Simulation summary

Within GGA-PBE, orthorhombic Mn$_{2}$Ir$_{2}$SnSi in Pmn2$_{1}$ ((001) biaxial strain, ε = -2%) is found to have a magnetization M of 1.24 Bohr magnetons per atom.

cubic Si$_{3}$As$_{4}$ in P$\bar{4}$3m was studied in DFT-LDA, where its bulk modulus equals 68 GPa.